Simulation summary

1. Li2AgSb(100) covered by KBr(100): r2SCAN+rVV10 with HSE06 band edges valence band step from Li2AgSb to KBr -5.12 eV, conduction band step from Li2AgSb to KBr -0.273 eV
2. I41/amd TiO2(112) on P2/c GdTaO4(001), fit 2: r2SCAN+rVV10 with HSE06 band edges (remark: 4f levels left out) valence band step from GdTaO4 to TiO2 0.309 eV, conduction band step from GdTaO4 to TiO2 -1.70 eV
3. Ti(0001) on top of InGaSb2(100) [zincblende (110)]: r2SCAN+rVV10 shortest interatomic distance across the interface 2.60 Å, interface dipole 0.281 eV
4. TaRe2Al intermetallic [Fm-3m, #225]: r²SCAN ΔEf -0.3 eV per atom
5. Pt(110) contact to Ge(110), fit 2: r2SCAN+rVV10 with HSE06 band edges (remark: this method failed a lab check: a barrier's change between two metals on one substrate) electron barrier height 0.563 eV, hole barrier height 0.108 eV; vs observed: Pt on Ge: Schottky barrier for electrons = 0.57 eV (n-type, ideality factor 1.08, I-V)
6. monolayer MoTe2 on CuZn(110): r2SCAN+rVV10 unrelaxed work of adhesion 0.680 J/m^2, height of the monolayer above the substrate surface 2.72 Å, WF of the contact 4.82 eV, vacuum level (VL) shift due to the added sheet -0.633 eV
7. SrHfO3(001) on top of LaInO3(100): r2SCAN+rVV10 ideal work of separation (W_sep) 2.92 J/m^2, shortest interatomic distance across the interface 2.08 Å, interface dipole -0.0174 eV
8. SrO(100) on top of Gd2Ti2O7(100): r2SCAN+rVV10 ideal work of separation (W_sep) 0.832 J/m^2, shortest interatomic distance across the interface 1.91 Å, interface dipole -1.87 eV
9. hafnium platinum antimonide Hf6PtSb2 [P-62m, #189]: r²SCAN exothermicity of the reaction with Mg(s) 0.00 eV per Mg atom, weight gain in the first step of magnesium uptake 0.0 %
10. TiO2(100) [P42/mnm] covered by ZnSe(100): r2SCAN+rVV10 with HSE06 band edges valence band step from TiO2 to ZnSe 2.77 eV, conduction band step from TiO2 to ZnSe 1.73 eV
11. PbF2(110) on top of Ca2SnO4(010): r2SCAN+rVV10 ideal work of separation (W_sep) 1.74 J/m^2, shortest interatomic distance across the interface 2.25 Å, interface dipole 1.14 eV
12. hexagonal La(0001) on top of NiSi2(111): r2SCAN+rVV10 ideal work of separation (W_sep) 3.40 J/m^2, shortest interatomic distance across the interface 2.98 Å, CPD -1.28 eV
13. F-43m CdS(110) on P63/m Ba4Ta2O9(10-10): r2SCAN+rVV10 ideal work of separation (W_sep) 0.656 J/m^2, shortest interatomic distance across the interface 2.16 Å, interface dipole 1.90 eV
14. junction between InAs1−xSbx (x = 0.0625) and In0.1875Al0.8125As0.6875Sb0.3125 on InAs(001): HSE06 + spin-orbit coupling conduction band step from InAs0.9375Sb0.0625 to In0.1875Al0.8125As0.6875Sb0.3125 1.10 eV, valence band step from In0.1875Al0.8125As0.6875Sb0.3125 to InAs0.9375Sb0.0625 0.0471 eV, calculated Eg(InAs0.9375Sb0.0625) 0.212 eV, calculated Eg(In0.1875Al0.8125As0.6875Sb0.3125) 1.36 eV
15. CuInS2(110) covered by CaZrO3(100): r2SCAN+rVV10 with HSE06 band edges valence band step from CuInS2 to CaZrO3 -2.23 eV, conduction band step from CuInS2 to CaZrO3 2.21 eV
16. PbSe(100) on top of cubic ZrO2(111): r2SCAN+rVV10 ideal work of separation (W_sep) 0.482 J/m^2, shortest interatomic distance across the interface 2.57 Å, interface dipole -0.492 eV